r2SCAN meta-GGA run on Rb2GaCl7 [P21/m] finished: cell volume per atom = 31.4 A^3/atom